Simulation summary

Hf₃TiSe₅Te₃ (#156); r2SCAN+rVV10; E_form: -1.3 eV/atom
CsKNa₂Se₂ (#99); HSE06; E_form: -1.2 eV/atom
MgZrIrIn (#216); RPA@r2SCAN; E_form: -0.5 eV/atom
TiPdAl₅ (#123); LDA (remark: doubtful: it includes the strain energy of another functional's geometry); E_form: -0.5 eV/atom